Q: What does PET-OMAD-S (machine-learned potential) give for orthorhombic Pt2TaZn in Pmm2, #25?
A: The volume is 15.2 Å³/atom.

Task: estimate the PET-MAD-S 1.6 (machine-learned potential) result for trigonal Al2GaAs3 in P3m1, #156.
Answer: directionally averaged lattice thermal conductivity κ_L at room temperature 43.82 W/(m K), κ_L (⊥ c, 300 K) 48.18 W/(m K), lattice thermal conductivity parallel to c (300 K) 35.09 W/(m K) and average κ_L at room temperature (isotopically pure) 44.37 W/(m K)